Calculated properties

Q: What does scalar-relativistic Hartree-Fock give for an isolated pair of neutral C and Cs atoms (lowest electronic state found, head-on collision, by centre-of-mass energy) (remark: not checked against measurements)?
A: The apsis of the collision at 1000 eV is 0.4425 Å and the apsis of the collision at 3000 eV is 0.2789 Å.

Q: What does scalar-relativistic r2SCAN give for the C + Pb system (two neutral atoms in free space) (b = 0 trajectory on the lowest electronic state found, as a function of relative translational energy) (remark: not checked against measurements; lacks spin-orbit coupling, which matters here)?
A: The apsis of the collision at 1 eV is 1.589 Å, the apsis of the collision at 3 eV is 1.506 Å, the apsis of the collision at 10 eV is 1.347 Å, the apsis of the collision at 30 eV is 1.146 Å and the apsis of the collision at 100 eV is 0.895 Å.

Q: What does scalar-relativistic Hartree-Fock give for the Zn + Tc system (two neutral atoms in free space) (b = 0 trajectory on the lowest electronic state found, as a function of relative translational energy) (remark: not checked against measurements)?
A: The apsis of the collision at 3 eV is 2.037 Å, the apsis of the collision at 10 eV is 1.684 Å, the apsis of the collision at 30 eV is 1.384 Å, the apsis of the collision at 100 eV is 1.076 Å, the apsis of the collision at 300 eV is 0.828 Å and the apsis of the collision at 1000 eV is 0.610 Å.

Q: What does scalar-relativistic MP2 give for the Cl + Ta system (two neutral atoms in free space) (b = 0 trajectory on the lowest electronic state found, as a function of relative translational energy) (remark: not checked against measurements; lacks spin-orbit coupling, which matters here)?
A: The apsis of the collision at 10 eV is 1.509 Å, the apsis of the collision at 30 eV is 1.316 Å and the apsis of the collision at 100 eV is 1.056 Å.

Task: estimate the scalar-relativistic ωB97M-V result for the Cl + Ar system (two neutral atoms in free space) (b = 0 trajectory on the lowest electronic state found, as a function of relative translational energy) (remark: not checked against measurements).
Answer: apsis of the collision at 1 eV 2.200 Å, apsis of the collision at 3 eV 1.920 Å, apsis of the collision at 10 eV 1.583 Å, apsis of the collision at 30 eV 1.255 Å, apsis of the collision at 100 eV 0.967 Å and apsis of the collision at 300 eV 0.701 Å

Task: estimate the scalar-relativistic CCSD(T) result for the In + La system (two neutral atoms in free space) (b = 0 trajectory on the lowest electronic state found, as a function of relative translational energy) (remark: not checked against measurements).
Answer: apsis of the collision at 1000 eV 0.738 Å and apsis of the collision at 3000 eV 0.532 Å

Task: estimate the scalar-relativistic CCSD(T) result for the Ti + Zr system (two neutral atoms in free space) (b = 0 trajectory on the lowest electronic state found, as a function of relative translational energy) (remark: not checked against measurements).
Answer: apsis of the collision at 10 eV 1.473 Å, apsis of the collision at 30 eV 1.281 Å, apsis of the collision at 100 eV 1.034 Å, apsis of the collision at 300 eV 0.806 Å, apsis of the collision at 1000 eV 0.573 Å and apsis of the collision at 3000 eV 0.3939 Å

Task: estimate the scalar-relativistic Hartree-Fock result for the Ru + Ir system (two neutral atoms in free space) (b = 0 trajectory on the lowest electronic state found, as a function of relative translational energy) (remark: not checked against measurements).
Answer: apsis of the collision at 300 eV 0.959 Å, apsis of the collision at 1000 eV 0.730 Å and apsis of the collision at 3000 eV 0.536 Å

Task: estimate the scalar-relativistic LDA result for the Cs + Lu system (two neutral atoms in free space) (b = 0 trajectory on the lowest electronic state found, as a function of relative translational energy) (remark: not checked against measurements).
Answer: apsis of the collision at 1 eV 2.469 Å, apsis of the collision at 3 eV 2.226 Å, apsis of the collision at 10 eV 1.909 Å, apsis of the collision at 30 eV 1.600 Å, apsis of the collision at 100 eV 1.272 Å and apsis of the collision at 300 eV 0.998 Å

Task: estimate the scalar-relativistic PBE0 result for the Ca + Ti system (two neutral atoms in free space) (b = 0 trajectory on the lowest electronic state found, as a function of relative translational energy) (remark: not checked against measurements).
Answer: apsis of the collision at 1000 eV 0.4822 Å and apsis of the collision at 3000 eV 0.3205 Å

Task: estimate the scalar-relativistic LDA result for the S + Ni system (two neutral atoms in free space) (b = 0 trajectory on the lowest electronic state found, as a function of relative translational energy) (remark: not checked against measurements).
Answer: apsis of the collision at 1 eV 1.431 Å, apsis of the collision at 3 eV 1.384 Å, apsis of the collision at 10 eV 1.270 Å, apsis of the collision at 30 eV 1.098 Å, apsis of the collision at 100 eV 0.871 Å and apsis of the collision at 300 eV 0.682 Å

Q: What does scalar-relativistic PBE0 give for the Sc + Cs system (two neutral atoms in free space) (b = 0 trajectory on the lowest electronic state found, as a function of relative translational energy) (remark: not checked against measurements)?
A: The apsis of the collision at 1 eV is 2.446 Å, the apsis of the collision at 3 eV is 2.162 Å, the apsis of the collision at 10 eV is 1.832 Å, the apsis of the collision at 30 eV is 1.517 Å, the apsis of the collision at 100 eV is 1.167 Å and the apsis of the collision at 300 eV is 0.880 Å.

Q: What does scalar-relativistic ωB97M-V give for the Ga + Pt system (two neutral atoms in free space) (b = 0 trajectory on the lowest electronic state found, as a function of relative translational energy) (remark: not checked against measurements; lacks spin-orbit coupling, which matters here)?
A: The apsis of the collision at 1 eV is 1.766 Å, the apsis of the collision at 3 eV is 1.701 Å, the apsis of the collision at 10 eV is 1.564 Å, the apsis of the collision at 30 eV is 1.377 Å and the apsis of the collision at 100 eV is 1.133 Å.

Task: estimate the scalar-relativistic ωB97M-V result for the V + Ta system (two neutral atoms in free space) (b = 0 trajectory on the lowest electronic state found, as a function of relative translational energy) (remark: not checked against measurements; lacks spin-orbit coupling, which matters here).
Answer: apsis of the collision at 1 eV 1.663 Å, apsis of the collision at 3 eV 1.581 Å, apsis of the collision at 10 eV 1.434 Å, apsis of the collision at 30 eV 1.258 Å and apsis of the collision at 100 eV 1.038 Å

Task: estimate the scalar-relativistic PBE0 result for the Nb + Cs system (two neutral atoms in free space) (b = 0 trajectory on the lowest electronic state found, as a function of relative translational energy) (remark: not checked against measurements).
Answer: apsis of the collision at 1 eV 2.295 Å, apsis of the collision at 3 eV 2.112 Å, apsis of the collision at 10 eV 1.841 Å, apsis of the collision at 30 eV 1.573 Å, apsis of the collision at 100 eV 1.265 Å and apsis of the collision at 300 eV 0.980 Å

Q: What does scalar-relativistic r2SCAN give for the Na + Ga system (two neutral atoms in free space) (b = 0 trajectory on the lowest electronic state found, as a function of relative translational energy) (remark: not checked against measurements)?
A: The apsis of the collision at 1 eV is 2.045 Å, the apsis of the collision at 3 eV is 1.776 Å, the apsis of the collision at 10 eV is 1.421 Å, the apsis of the collision at 30 eV is 1.133 Å, the apsis of the collision at 100 eV is 0.876 Å and the apsis of the collision at 300 eV is 0.656 Å.